DFT results

According to harmonic transition-state theory on RPBE//rev-vdW-DF2, *NH3 → *NH2 + *H on CH2CHCH2*-precovered Mo(110), 1.8 CH2CHCH2* nm⁻² (1.12 nm² cell) (remark: any barrier to entering the layer is left out) has a log10 of the reaction probability per collision from the gas (300 °C, if the layer doesn't block it) of -5.0.

According to harmonic transition-state theory on r2SCAN+rVV10//rev-vdW-DF2, the reaction RuO4* → RuO3* + O* on Ru(0001) precovered with 5.9 O per nm² (1.02 nm² cell) (remark: the same calculation in rev-vdW-DF2 missed its lab check on clean surfaces' barriers; no saddle was found on the path; may be too fast, as any rise to the separated fragments isn't counted) has a log10 of the reaction probability per collision from the gas (300 °C, if the layer doesn't block it) of 0.0.